Formula & Space group & Method & Remark & Minimum nearest-neighbour distance for Au [Å] \\
\hline
AuSn & R3̄m, no. 166 & DFT-r2SCAN & doubtful & 2.853 \\